Simulation summary

With DFT-r2SCAN, we obtain for tetragonal TlLaSe4 (P4/n, #85) a heat of formation of -1.12 eV atom⁻¹.